First-principles data

We ran r²SCAN on an excess nitrogen atom in a-Ta₇₅Si₂₅ (in one cell, at the highest saddle of the easiest endless path, with nearby atoms Ta 1.96, Ta 1.97, Ta 2.05, Ta 2.08 Å away) (remark: a learned potential made the glass; no mode is imaginary here, as the unstable one also moves the host) and found that its lowest of the three N vibrational frequencies with host atoms fixed is 273 1/cm, its N vibrational frequency (host atoms fixed, middle of three modes) is 465 1/cm and its N vibrational frequency (frozen host, highest of three modes) is 749 1/cm.